Calculated properties

Al2 Ga1 In1 N4 (space group C2/m), P = 2.5 GPa by DD-RSH-CAM → calculated energy gap 3.9 eV